Computed values

With r²SCAN+U, we obtain for MnCu$_{2}$LiCl$_{6}$ (space group C2/c, monoclinic) an electronic density of states at the Fermi level N(E$_{F}$) of 0.19 per eV per atom.
Calculations on IrFe$_{6}$Ge (space group P4/mmm, tetragonal) with r2SCAN yield a ratio of absorption cross-section to particle volume for a small sphere suspended in water at wavelengths of 400 to 700 nm of 15 μm²/μm³ and a ratio of absorption cross-section to particle volume for a small sphere suspended in water at wavelengths of 700 to 1350 nm of 4.3 μm²/μm³.